Simulation summary

A (101) slab of defect stannite zinc thiogallate (14.0 Å thick film) was studied in r²SCAN, where its surface energy per unit area equals 0.63 J/m². The (11-20) surface of SnCSi6 (R3m) (3.7 Å film) was studied in LDA (remark: doubtful: it includes the strain energy of another functional's geometry), where its surface energy per unit area equals 1.03 J/m². The (0001) surface of Nb3Te4 (P63/m) (9.0 Å film) was studied in SevenNet-l3i5 (machine-learned potential), where its surface energy per unit area equals 0.58 J/m². Within PBE, a (11-20) slab of trigonal CdZrCSe (P3m1) (8.0 Å thick film) is found to have a surface energy per unit area of -0.17 J/m².